Formula & Symmetry & Theory & Remark & Excess enthalpy over a mechanical mixture of P4mm PbHfO₃ and P4mm PbZrO₃ [meV per atom] \\
\hline
Pb₄Hf₃ZrO₁₂ & I4mm, #107 & SevenNet-0 (machine-learned potential) & doubtful: the cell and its end members may not have kept one structure & 0.714 \\